Computed values

## NaSr2Pb2B3N6 (Fmmm)
DFT (PBEsol) results
electron band mass: 0.49 m_e

## C10H4Cl5NO2S (P-1)
rev-vdW-DF2 results
remark: doubtful
electron band mass: 5.52 m_e

## TiNiGe half-Heusler, +2.4% [111] uniaxial strain, lateral dimensions fixed
DFT (PBEsol) results
electron band mass: 0.90 m_e

## Ca2 O8 Se1 W1 (P2/c), +2.25% [100] uniaxial strain, lateral dimensions fixed
DFT (r2SCAN) results
electron band mass: 1.04 m_e

## Mg1 S3 Te3 Zn5 (P3m1), -0.75% [11-20] uniaxial strain
DFT-LDA results
remark: doubtful: the gap is so narrow that the bands may be inverted
electron band mass: 0.11 m_e

## C1 Cu1 N1 O1 (P63mc)
DFT-LDA results
electron band mass: 0.61 m_e

## La2Zr2O7 pyrochlore
SCAN results
electron band mass: 1.04 m_e

## C22H12S4 (P-1), at 4 GPa
r²SCAN+rVV10 results
electron band mass: 2.31 m_e